[r²SCAN] BN (F-43m), intrinsic stacking fault on (111): excess volume per unit fault area, ΔV/A = 0.037 angstrom, potential energy offset for electrons across the fault, cation-face side minus anion-face side = 0.082 eV
[r²SCAN] intrinsic-type stacking fault lying on (111) in substitutionally disordered ZB-GaAs₀.₇₅P₀.₂₅, segregation-free: expansion perpendicular to the fault plane = 0.033 angstrom